Computed values

the RhHCl2···Al(CH3)2Cl product complex formed by gas-phase ligand exchange between RhCl3 and AlH(CH3)2 (singlet) was studied in ωB97X-D3(BJ), where its Rh···Al separation in the additional bonding contact between the reactants equals 2.48 angstrom, its Rh-Al Mayer bond order (extra bond between the reactants) equals 0.32, its Rh···C separation in the additional bonding contact between the reactants equals 2.04 angstrom, its Rh-C Mayer bond order (extra bond between the reactants) equals 0.94, its Cl···Al separation in the additional bonding contact between the reactants equals 2.19 angstrom and its Cl-Al Mayer bond order (extra bond between the reactants) equals 0.76.